DFT results

CeRu₃B₂(213̄1) (P6/mmm) by DFT-r2SCAN => surface energy 2.2 J/m²
YPd2In2 (P21/m), (001) surface by DFT-r2SCAN => surface energy 1.1 J/m²